DFT results

[r²SCAN] NiZr2N2 (nickel zirconium nitride) [I4/mmm], (110)-oriented surface, spin-paired calculation: work function = 3.09 eV
[r²SCAN] U-Co-Ga compound UCoGa5 [P4/mmm], (001)-oriented surface: work function = 4.35 eV
[r²SCAN+rVV10] Pb5Bi3 [I4/mcm], (310) surface: work function = 3.92 eV
[r²SCAN+rVV10] LaScSi3 (lanthanum scandium silicide) [Cmcm], (131)-oriented surface: work function = 3.92 eV
[RPBE] In-Sn-Bi compound In5Sn2Bi5 [C2/m], (31-3)-oriented surface: work function = 3.80 eV
[r²SCAN] SmRh3Si2 (samarium rhodium silicide) [P6/mmm], (20-21)-oriented surface: work function = 4.18 eV
[r²SCAN] ZrInSn [Cmcm], (010) surface: work function = 4.01 eV
[r²SCAN] TiGa2 [I41/amd], (114) surface: work function = 4.38 eV
[r²SCAN] Ti-Ni-Al compound Ti2NiAl3 [P4/mmm], (110)-oriented surface, spin-paired calculation: work function = 4.31 eV
[r²SCAN] body-centered tetragonal protactinium, (321)-oriented surface: work function = 3.34 eV
[r²SCAN] La-Mg-In compound LaMgIn5 [P4/mmm], (112)-oriented surface: work function = 3.81 eV
[r²SCAN] W3NiB3 (tungsten nickel boride) [Cmcm], (113)-oriented surface, spin-paired calculation: work function = 4.95 eV